Computed values

Within r2SCAN meta-GGA, Lu$_2$ZrO$_5$ (Cmcm, No. 63) (remark: with a line 93% as strong at 190 cm⁻¹) is found to have a frequency of the most intense Raman mode in the 120–400 cm⁻¹ range of 134 1/cm.